Calculated properties

LAK gives delafossite CuN<sub>2</sub>Ta in R-3m, no. 166 (ε<sub>biax</sub> = +2.4% in the (0001) plane) an E(ε) − E(0) of 17.64 meV/atom and a ⟨σ<sub>∥</sub>⟩ (tension positive) of 8.962 GPa.
non-SCC DFTB (tight binding) gives stishovite (SiO2) in P42/mnm (-3.6% uniaxial strain along [110], other dimensions held) an E(ε) − E(0) of 24.13 meV/atom and a uniaxial stress (+ tensile, − compressive) of -30.39 GPa.
revPBE predicts that Mg2AuAg in Fm-3m (+3% biaxial strain in the (111) plane, other dimensions held) (remark: doubtful) has an E(ε) − E(0) of 17.17 meV/atom.
PET-OMat-S (machine-learned potential) gives Al<sub>2</sub>CoRu in Fm-3m, no. 225 (-2.4% [111] uniaxial strain) an E(ε) − E(0) of 7.307 meV/atom and a uniaxial stress (+ tensile, − compressive) of -7.962 GPa.
PET-MAD-S 1.6 (machine-learned potential) gives ordered Hf<sub>0.5</sub>Zr<sub>0.5</sub>C in R-3m, no. 166 (ε<sub>biax</sub> = +2% in the (0001) plane) an E(ε) − E(0) of 14.30 meV/atom and a ⟨σ<sub>∥</sub>⟩ (tension positive) of 8.761 GPa.
PET-OMat-S (machine-learned potential) gives GeO<sub>6</sub>Si<sub>2</sub> in C222, no. 21 (-2% [100] uniaxial strain) an E(ε) − E(0) of 2.181 meV/atom and a uniaxial stress (+ tensile, − compressive) of -2.294 GPa.
MACE-MPA-0 (machine-learned potential) gives C<sub>5</sub>MoNb<sub>2</sub>Zr<sub>2</sub> in R-3m, no. 166 (ε<sub>biax</sub> = +3% in the (11-20) plane) an E(ε) − E(0) of 34.15 meV/atom and a ⟨σ<sub>∥</sub>⟩ (tension positive) of 14.69 GPa.
r2SCAN+D3(BJ) gives ordered In<sub>0.5</sub>Ga<sub>0.5</sub>Se in R3m, no. 160 (+3% [1-100] uniaxial strain) an E(ε) − E(0) of 5.243 meV/atom and a uniaxial stress (+ tensile, − compressive) of 2.111 GPa.
DFT-PBEsol gives CdHgS<sub>3</sub>Zn in P3m1, no. 156 (sheared by +6.75% between the [1-100] and [11-20] axes) an E(ε) − E(0) of 7.413 meV/atom and a shear component of the stress tensor of 1.527 GPa.
DFT-PBE gives SnGeSe2 in R-3m (+1.8% shear strain between [11-20] and [1-100]) an E(ε) − E(0) of 0.920 meV/atom and a shear component of the stress tensor of 0.669 GPa.
DFT-PBE gives SiGe3 in P3m1 (+0.75% biaxial strain in the (0001) plane) an E(ε) − E(0) of 1.345 meV/atom and a ⟨σ<sub>∥</sub>⟩ (tension positive) of 1.231 GPa.
CHGNet 0.3.0 (machine-learned potential) gives Al<sub>3</sub>As<sub>2</sub>O<sub>12</sub>P in C2, no. 5 (-0.8% [001] uniaxial strain) an E(ε) − E(0) of 0.135 meV/atom and a uniaxial stress (+ tensile, − compressive) of -0.368 GPa.
PET-MAD-S 1.6 (machine-learned potential) gives NbO<sub>5</sub>Ta in P2<sub>1</sub>/m, no. 11 (ε<sub>biax</sub> = -0.8% in the (001) plane) an E(ε) − E(0) of 1.438 meV/atom and a ⟨σ<sub>∥</sub>⟩ (tension positive) of -2.113 GPa.
MACE-MPA-0 (machine-learned potential) gives S<sub>8</sub>TaTi<sub>2</sub>V in Cmm2, no. 35 (ε<sub>biax</sub> = +0.5% in the (100) plane) an E(ε) − E(0) of 0.510 meV/atom and a ⟨σ<sub>∥</sub>⟩ (tension positive) of 0.827 GPa.
DFT-PBEsol predicts that ordered ZnS<sub>0.5</sub>Se<sub>0.5</sub> in P3m1, no. 156 (+4.5% equibiaxial strain in (0001), other strain components zero) has an E(ε) − E(0) of 38.63 meV/atom and a ⟨σ<sub>∥</sub>⟩ (tension positive) of 6.183 GPa.
DFT-PBE gives B<sub>4</sub>C<sub>4</sub>CuLi<sub>3</sub> in P2/m, no. 10 (+1.5% [001] uniaxial strain) an E(ε) − E(0) of 0.298 meV/atom and a uniaxial stress (+ tensile, − compressive) of 0.965 GPa.